HSE06-D3(BJ)//r2SCAN+rVV10 gives the reaction In-O-H* + InMe3 → In-O-InMe2* + CH4 (next cycle's ligand exchange; following O-H* + InMe3 → O-InMe2* + CH4 and then O-InMe2* + H2O → O-InMe(OH)* + CH4 and then O-InMe(OH)* + H2O → O-In(OH)2* + CH4; the grafted In is bonded to one O and one OH of the surface) on low-cristobalite SiO2(101) carrying 4.9 single (Q³) SiOH groups per 100 Å² (1.63 nm² cell) (remark: the reference surface relaxed to a lower form; the starting fragment isn't quite the equation's) a calculated HOMO–LUMO gap of the thin slab before reaction (including surface states) of 6.40 eV, a highest occupied level of the slab relative to the vacuum level before the reaction of -8.60 eV, a slab LUMO energy relative to vacuum before the reaction step of -2.21 eV and a calculated gap between the highest occupied and lowest unoccupied levels of the thin slab at the transition state (surface states included) of 4.25 eV.
r2SCAN+rVV10 gives the etch step (*Si)2SiF2 + Br2(g) → (*Si)SiBrF2 + *SiBr (Br2 breaking the Si-Si back bond; once the site has reacted with 1 F2) on F/Si(111) at a coverage of one F on every top-layer Si atom (1.15 nm² cell) (remark: an adsorbed atom starts beneath the surface; its k-points omit Γ, so the gap may be too wide; other bonds change too) a calculated gap between the highest occupied and lowest unoccupied levels of the thin slab with adsorbed products, including surface states of 1.41 eV.
HSE06-D3(BJ)//r2SCAN+rVV10 predicts that the etch step (*Ge)(*GeH)GeF2 + H2O(g) → (*Ge)GeF2(OH) + *GeH2 (H2O breaking the Ge-Ge chain bond; once the site has reacted with 1 HF) on Ge(110), with one H on each top Ge atom (1.36 nm² cell) (remark: its k-points omit Γ, so the gap may be too wide) has a calculated HOMO–LUMO gap of the thin slab before the step, including surface states of 2.41 eV, a highest occupied level of the slab relative to the vacuum level before reaction of -5.42 eV, a lowest unoccupied level of the slab relative to the vacuum level before reaction of -3.01 eV, a calculated gap between the highest occupied and lowest unoccupied levels of the thin slab at the TS, including surface states of 1.88 eV and a calculated gap between the highest occupied and lowest unoccupied levels of the thin slab with adsorbed products, including surface states of 2.22 eV.
r2SCAN+rVV10 predicts that the etch step (*N)SiF3 + SF4(g) → *N(SF3) + SiF4(g) (SF4 breaking the last Si-N back bond; once the site has reacted with 2 HF; the site also has a dative bond) on β-Si3N4(0001) with 6.0 NH2 and 6.0 NH per nm² (1.50 nm² cell) (remark: the reference surface relaxed to a lower form) has a calculated HOMO–LUMO gap of the thin slab before the step, including surface states of 4.06 eV.